1. orthorhombic scandium aluminum gallium nitride (Sc₃Al₂GaN₆) [Pmm2, #25]: r2SCAN direction-averaged hole mass mh (harmonic mean) 0.453 m0
2. LaPtSb [F-43m]: PBEsol (remark: doubtful: the gap is so narrow that the bands may be inverted) direction-averaged hole mass mh (harmonic mean) 0.071 m0
3. tetragonal Cs₂Pb₂Cl₃Br₃ [P4̄m2, #115], at 4 GPa: PBEsol direction-averaged hole mass mh (harmonic mean) 0.134 m0
4. tetragonal lutetium tantalum oxide (LuTaO₄) [P4̄m2, #115]: r2SCAN direction-averaged hole mass mh (harmonic mean) 1.481 m0
5. hexagonal Ga₂SeS [P6₃mc, #186], +1.5% biaxial strain in the (0001) plane, other dimensions held: PBE+D3(BJ) direction-averaged hole mass mh (harmonic mean) 0.306 m0, E_strained − E_unstrained 3.465 meV per atom, mean biaxial stress (tension positive) 1.763 GPa
6. monoclinic Cs₄As₃Cl₃ [Cm, #8]: PBEsol (remark: doubtful) direction-averaged hole mass mh (harmonic mean) 5.593 m0
7. orthorhombic indium aluminum phosphide (In₄AlP₅) [Imm2, #44], at 8 GPa: AM05 direction-averaged hole mass mh (harmonic mean) 0.225 m0
8. defect pyrochlore AgTaO₃: PW91 direction-averaged hole mass mh (harmonic mean) 1.096 m0
9. monoclinic Cd₃Zn₅S₅Se₃ [Cm, #8], +1.6% uniaxial strain along [010]: PBE direction-averaged hole mass mh (harmonic mean) 0.345 m0, E_strained − E_unstrained 1.017 meV per atom, uniaxial stress (tension positive) 0.994 GPa
10. trigonal GeBi₃SbTe₇ [P3m1, #156]: LDA direction-averaged hole mass mh (harmonic mean) 0.081 m0
11. Ta2O5 [Pmm2], +3% uniaxial strain along [010]: PBEsol direction-averaged hole mass mh (harmonic mean) 1.844 m0, E_strained − E_unstrained 7.155 meV per atom, uniaxial stress (tension positive) 6.142 GPa
12. Mg2PtO4 [Imma], -0.75% uniaxial strain along [001]: LDA direction-averaged hole mass mh (harmonic mean) 1.534 m0, E_strained − E_unstrained 0.223 meV per atom, uniaxial stress (tension positive) -0.734 GPa
13. ZrTi3O8 [C222], +2.4% biaxial strain in the (100) plane: PBE (remark: doubtful) direction-averaged hole mass mh (harmonic mean) 3.005 m0
14. double perovskite Na₂LiAlH₆, +2% uniaxial strain along [110]: PBE (remark: doubtful) direction-averaged hole mass mh (harmonic mean) 0.638 m0
15. GeHfO4 [P321]: r2SCAN (remark: doubtful) direction-averaged hole mass mh (harmonic mean) 3.544 m0
16. orthorhombic SrPbHfTiO₆ [Pmmm, #47], -1.5% biaxial strain in the (001) plane: PBEsol direction-averaged hole mass mh (harmonic mean) 0.487 m0, E_strained − E_unstrained 6.747 meV per atom, mean biaxial stress (tension positive) -5.469 GPa
17. rhombohedral indium aluminum oxide (InAlO₃) [R3m, #160], on the lattice of GaAlO3: LDA (remark: doubtful) direction-averaged hole mass mh (harmonic mean) 1.361 m0
18. rhombohedral gold scandium fluoride (AuScF₄) [R3̄m, #166]: PBEsol (remark: doubtful) direction-averaged hole mass mh (harmonic mean) 4.002 m0
19. monoclinic NaInI₂O₆ [Pc, #7], +1.5% biaxial strain in the (001) plane, other dimensions held: PBEsol (remark: doubtful) direction-averaged hole mass mh (harmonic mean) 1.251 m0
20. hexagonal SbI₃ [P6₃, #173], -1.2% uniaxial strain along [11-20]: LDA (remark: doubtful) direction-averaged hole mass mh (harmonic mean) 0.997 m0, E_strained − E_unstrained 0.482 meV per atom, uniaxial stress (tension positive) -0.363 GPa
21. K2SbNbO6 [Pmm2], -1% biaxial strain in the (100) plane: LDA direction-averaged hole mass mh (harmonic mean) 1.181 m0
22. rhombohedral indium aluminum oxide (In₃AlO₆) [R3, #146], +1.2% biaxial strain in the (0001) plane: PBE (remark: doubtful) direction-averaged hole mass mh (harmonic mean) 2.634 m0
23. InGa2AlS6 [R3]: PBEsol direction-averaged hole mass mh (harmonic mean) 0.609 m0
24. monoclinic scandium indium gallium phosphide (ScIn₃Ga₂P₆) [Cm, #8]: PBEsol direction-averaged hole mass mh (harmonic mean) 0.262 m0